Q: What does DFT-HSE06 give for ZnTa2O6 (zinc tantalum oxide) (space group P-3, #147)?
A: The E_f is -2.56 eV/atom.